1. a free-standing (-111) film of 6 cation layers cut from monoclinic (P21/c) HfO2, with 2 H2O taken up on each face, doped with 2 Al for Hf and 1 O vacancy per 44 Å² cell, dopants in the second cation layer: PBEsol on r²SCAN+rVV10 geometries (remark: the same calculation in r2SCAN+rVV10 missed its lab check) E(Al in the given layer) − E(Al at the film center) -0.363 eV per Al
2. pristine Al(111), Si atom (in Cl2HSi; bonded to H and 2 Cl, and to Al of the surface) of reacted SiHCl3 (split into Cl2HSi (on Al) and Cl (on Al)), adsorption density 0.91 nm⁻²: PBEsol ΔSCF on r²SCAN+rVV10 geometries (remark: not checked against measurements; other products may be lower) work-function-corrected Si 2p3/2 binding-energy shift (φ of the adsorbate-free surface added) relative to Si coordinated by H and 3 Cl in the free SiHCl3 molecule -4.22 eV
3. SiHI2 at Si-terminated WSi2(112) (tetragonal polymorph) precovered by 4.0 N(CH3)2 per nm², simulation cell of 1.24 nm² in the surface plane: RPBE//rev-vdW-DF2 (remark: the same calculation in rev-vdW-DF2 missed its lab check on clean surfaces; an adsorbed state may be short-lived) ΔΔE_ads vs. clean surface (positive = weaker binding) 2.00 eV
4. AlN (P63mc) with Tl on 2.78% of the Al sites (1.3×10²¹ cm⁻³), periodic array of neutral dopants, at the undoped r2SCAN lattice, no spin-orbit coupling: r2SCAN (remark: not checked against measurements) free-carrier-to-dopant ratio n_free/N_dop (carriers in host bands) 0.00
5. amorphous Ga-Zn oxide (Ga:Zn = 2:1), Ga atom (bonded to 3 O; to 4 O without the defect; 1.84 Å from the defect) at an O vacancy (charge 0; the missing O was bonded to 2 Ga and 1 Zn; nearest metals Zn at 1.5 Å, Ga at 1.6 Å, Ga at 1.8 Å, Ga at 3.1 Å and Ga at 3.3 Å): r2SCAN (remark: such values missed their lab check; a learned potential made the glass) ⁷¹Ga quadrupole coupling constant (C_Q) 21.9 MHz, η (EFG) 0.74
6. fluorinated monoclinic HfO2(-111), with 18.3 F per nm², surface F atom (bonded to 2 Hf; 0.3 Å below the adsorbate-free surface's top heavy atom; one of 2 alike) beside intact adsorbed SiMe3(OMe), coverage 0.76 per nm²: r²SCAN ΔSCF on r²SCAN+rVV10 geometries (remark: its lab check passed, but had no case like this; the surface is metastable, as it has a lower form; a bond of the surface opens) F 1s binding energy (referenced to the vacuum level of the adsorbate-free surface, calibrated to one measured line) 692.41 eV
7. alpha-gallium nitride, nearest-neighbor Al_Ga–Zn_Ga pair, charge 0, spin 1/2, about C1 symmetry, nucleus: Ga with 4 N at 1.93 to 1.96 Å, 1.95 Å from the atom with the most spin, the 2nd highest in isotropic coupling's size of 3 such: PBEsol on HSE06 geometries (remark: the isotropic part lacks core polarization) A_iso(⁶⁹Ga) -45.8 MHz, Ga-69 dipolar hyperfine constant A_dip (A∥ = A_iso + 2A_dip) 1.85 MHz
8. NbSi2 (niobium disilicide) (P6_222), point defect Bi_Si, rich limits from the elemental reference phases or the onset of spontaneous vacancy formation, neglecting secondary compound phases: PBEsol on r²SCAN geometries (remark: not checked against measurements) solution energy of Bi under Nb-rich conditions, relative to bulk Bi 1.91 eV, solution energy of Bi under Si-rich conditions, relative to bulk Bi 2.90 eV
9. clean c(4×4)α-reconstructed GaAs(001) surface, reaction In(CH3)3(g) → In(CH3)2* + CH3* (dissociative adsorption; In(CH3)2 goes to the As atom and CH3 to the Ga atom) at the two atoms of one dimer (bare Ga and bare As), site: central dimer of a block, cell area: 1.28 nm²: r²SCAN+rVV10 (remark: not checked against measurements) binding energy before reaction (negative if bound) -0.59 eV
10. α-cristobalite SiO2(101) with 4.9 single silanols per nm², reaction O-H* + B(OiPr)3 → O-B(OiPr)2* + iPrOH (first ligand exchange), 1.63 nm² cell: HSE06-D3(BJ)//r²SCAN+rVV10 with a ωB97M-V cluster correction (remark: not checked against measurements) initial-state adsorption energy ΔE_ads (negative if energetically favourable) -1.03 eV, reaction energy after byproduct desorption, relative to the separated reactants -0.59 eV, ΔE_rxn from separated reactants to products still adsorbed on the surface -1.24 eV, ΔE for desorption of the volatile product 0.65 eV
11. bare Mo(110) surface, band of the symmetric C-H stretch of CH2 bonded to C and S (one mode per cell) at the reacting site after the step EtSH → SEt* + H* (EtSH dissociates at a bond to H), lateral cell size 1.1 nm²: PBEsol (remark: not checked against measurements; the product may have lower forms) infrared intensity per cell for polarization perpendicular to the surface 0.6 km/mol
12. 2H-aluminum nitride, nearest-neighbor Zr_Al–Zr_Al pair, lowest-energy configuration for each charge state: r2SCAN (remark: not checked against measurements) relaxation volume (charge state +1, electron reservoir at the VBM) 18.8 Å3, defect relaxation volume in charge state +1 at E_F = E_CBM 25.5 Å3, strain derivative of the defect formation energy, dE_f/dε, for biaxial tension in the (001) plane, q = +1, E_F at the VBM -317 meV/%, minimum ∂E_form/∂ε over orientations, uniaxial tension along [100] with lateral relaxation, charge state +1, Fermi level at E_v -127 meV/%, maximum strain derivative of the defect formation energy over orientations, uniaxial tension along [100], charge state +1, Fermi level at the VBM -86 meV/%
13. non-crystalline In–Ga–Zn oxide with [In]:[Ga]:[Zn] = 3:2:1, O atom (bonded to 2 In, 1 Ga and 1 Zn; 3.13 Å from the defect) at an O vacancy holding one H (charge +1; as H on metal; the missing O was bonded to 1 In, 2 Ga and 1 Zn; nearest metals Ga at 1.8 Å, In at 2.0 Å, Ga at 2.6 Å, Zn at 3.1 Å and Ga at 3.2 Å): HSE06 on r²SCAN geometries (remark: such values missed their lab check; a learned potential made the glass) electric quadrupole coupling constant C_Q of the O-17 nucleus 3.92 MHz
14. InGaZnO4 quenched into the amorphous state at 3 K ps⁻¹, O atom (neighbours Ga at 1.96 Å (which has 5 O), In at 2.16 Å (6 O), In at 2.21 Å (6 O), In at 2.26 Å (5 O)), defect-free, melt-quenched sample 6, broadened by 1 eV, energy scale aligned to the experimental peak of ZnO: r²SCAN with half a core hole (remark: such values missed their lab check; a learned potential made the glass) oxygen K-edge photoabsorption onset (defined by σ reaching 0.25 Mb) 531.98 eV, center of gravity of the O K-edge absorption from 528 to 548 eV 538.66 eV, X-ray absorption peak energy E_p (O K edge, 1st of 3 peaks) 533.9 eV, O K-edge XAS peak position (peak 2 of 3) 537.2 eV, O K-edge absorption peak energy (3rd of 3 peaks) 541.6 eV
15. TiN(111)/orthorhombic Hf0.5Zr0.5O2/TiN(111) stack with 5.6 additional O atoms per nm², O atom (bonded to 1 Al at 1.78 Å, 1 Hf at 2.10 Å and 1 Zr at 2.22 Å; bonded to the added Al; 3.7 Å into the orthorhombic Hf0.5Zr0.5O2 from the electrode's outer plane that the polarization points away from) at Al on Zr's site (3.1 Å into the orthorhombic Hf0.5Zr0.5O2 from the electrode's outer plane that the polarization points away from) in a stack: LAK ΔSCF on r²SCAN geometries (remark: atoms' shifts narrowly missed their lab check; one small model of the interface; the oxide has a head-to-head domain wall) defect-induced shift in the O 1s binding energy of the same atom 0.04 eV
16. CuAu-I ordered As2GaIn (P-4m2), nearest-neighbor S_As–H_i pair, In and Ga in alternate (001) planes (the real alloy is mostly random), charge 0, atom: In with 1 S at 2.57 Å and 3 As at 2.61 to 2.63 Å, 2.6 Å from the defect: r²SCAN ΔSCF (remark: such values missed their lab check, which had only other elements; one k-point can split like atoms by about 0.3 eV) In 3d binding energy shift with respect to the pristine bulk 0.28 eV, initial-state term of ΔE_B(In 3d) (defective minus perfect crystal) 0.20 eV, final-state contribution to the In 3d core-level shift relative to the perfect crystal 0.08 eV